Computed values

amorphous SiO2 with 4.1 OH per nm², tetrakis(dimethylamido)hafnium adsorbed on a full inhibitor layer of HCOOH (bound by HCOOH + OH* → CHO2* + H2O; 4.1 per nm²), 1.45 nm² cell by optB88-vdW//r2SCAN+rVV10 (remark: not checked against measurements; one patch of a glass that a learned potential made; the slab has a lower form) => non-dissociative adsorption energy (negative if bound) -1.07 eV